* ordered Hf0.5Zr0.5O2 [P2_1], rhodium on the hafnium site (Rh_Hf), an ordered alloy, with the pure elements as reservoirs: HSE (remark: a hybrid suits this metal reservoir poorly; not checked against measurements) formation energy (E_F = E_g/2) 8.90 eV, lowest-formation-energy charge state at midgap -1 e, energy of formation for net charge +2 with the electron chemical potential at the VBM 8.26 eV, energy of formation for net charge +1 with the electron chemical potential at the VBM 8.72 eV, energy of formation for net charge 0 with the electron chemical potential at the VBM 9.86 eV, energy of formation for net charge -1 with the electron chemical potential at the VBM 11.77 eV
* tetragonal BaTiO3 [P4mm], Pd on Ba's site, with the pure elements as reservoirs: r2SCAN with HSE06 band edges (remark: the perfect host is probably unstable at 0 K; not checked against measurements) formation energy (E_F = E_g/2) 7.30 eV, lowest-formation-energy charge state at midgap 0.00 e
* rhombohedral Sb2Te3 [R-3m], bismuth on the antimony site (Bi_Sb), with the pure elements as reservoirs: rev-vdW-DF2 with HSE06 band edges (remark: an unsure finite-size correction; not checked against measurements) formation energy (E_F = E_g/2) -0.24 eV, lowest-formation-energy charge state at midgap 0.00 e
* ordered In0.25Al0.75P [P-43m], germanium on the aluminum site (Ge_Al), an ordered alloy, with the pure elements as reservoirs: rev-vdW-DF2 with HSE06 band edges (remark: not checked against measurements) formation energy (E_F = E_g/2) 1.50 eV, lowest-formation-energy charge state at midgap 1 e
* ordered Ga0.875Al0.125As [F-43m], gold on the gallium site (Au_Ga), an ordered alloy, on the 4a site with 4 As neighbours at a mean 2.46 Å, with the pure elements as reservoirs: r2SCAN with HSE06 band edges (remark: not checked against measurements) formation energy (E_F = E_g/2) 2.12 eV, lowest-formation-energy charge state at midgap -1 e
* rhombohedral Bi2Se3 [R-3m], interstitial Fe, with the pure elements as reservoirs: r2SCAN+rVV10 with HSE06 band edges (remark: a lower state may be missing; not checked against measurements) formation energy (E_F = E_g/2) 0.36 eV, lowest-formation-energy charge state at midgap 3 e
* Al4Sb3As [P-43m], interstitial Mn, an ordered alloy, with the pure elements as reservoirs: r2SCAN+rVV10 with HSE06 band edges (remark: a lower state may be missing; not checked against measurements) formation energy (E_F = E_g/2) 1.18 eV, lowest-formation-energy charge state at midgap 2 e
* ordered Mg0.75Cd0.25Te [P-43m], bismuth on the cadmium site (Bi_Cd), an ordered alloy, with the pure elements as reservoirs: r2SCAN+rVV10 with HSE06 band edges (remark: not checked against measurements) formation energy (E_F = E_g/2) 1.61 eV, lowest-formation-energy charge state at midgap 1 e
* zinc-blende CdTe [F-43m], interstitial Li, with the pure elements as reservoirs: rev-vdW-DF2 with HSE06 band edges (remark: a lower state may be missing; not checked against measurements) formation energy (E_F = E_g/2) -1.11 eV, lowest-formation-energy charge state at midgap 1 e
* ordered Mg0.125Zn0.875Se [F-43m], interstitial hydrogen atom (H_i), an ordered alloy, with the pure elements as reservoirs: r2SCAN with HSE06 band edges (remark: a lower state may be missing; not checked against measurements) formation energy (E_F = E_g/2) 1.23 eV, lowest-formation-energy charge state at midgap 1 e
* ferroelectric SrBi2Ta2O9, sodium on the bismuth site (Na_Bi), with the pure elements as reservoirs: HSE (remark: not checked against measurements) formation energy (E_F = E_g/2) 0.23 eV, lowest-formation-energy charge state at midgap -2 e, energy of formation for net charge -2 with the electron chemical potential at the VBM 3.99 eV
* ordered In0.25Al0.75As [P-43m], scandium on the indium site (Sc_In), an ordered alloy, with the pure elements as reservoirs: r2SCAN with HSE06 band edges (remark: not checked against measurements) formation energy (E_F = E_g/2) -0.99 eV, lowest-formation-energy charge state at midgap 0.00 e
* Ge4Se3S [P-1], Cr on Ge's site, an ordered alloy, on the 2i site with 1 S + 2 Se neighbours at a mean 2.53 Å, with the pure elements as reservoirs: rev-vdW-DF2 with HSE06 band edges (remark: not checked against measurements) formation energy (E_F = E_g/2) 0.56 eV, lowest-formation-energy charge state at midgap 0.00 e
* zinc-blende AlP, strontium on the aluminum site (Sr_Al), with the pure elements as reservoirs: rev-vdW-DF2 with HSE06 band edges (remark: not converged with the cell's size; not checked against measurements) formation energy (E_F = E_g/2) 2.01 eV, lowest-formation-energy charge state at midgap -1 e
* In3AlAs4 [P-43m], interstitial Fe, an ordered alloy, with the pure elements as reservoirs: rev-vdW-DF2 with HSE06 band edges (remark: a lower state may be missing; not checked against measurements) formation energy (E_F = E_g/2) 2.02 eV, lowest-formation-energy charge state at midgap 2 e
* cubic Dy2O3, interstitial titanium atom (Ti_i), with the pure elements as reservoirs: rev-vdW-DF2 with HSE06 band edges (remark: a lower state may be missing; an unsure finite-size correction; the guest's 4f shell is frozen; not checked against measurements) formation energy (E_F = E_g/2) 0.41 eV, lowest-formation-energy charge state at midgap 3 e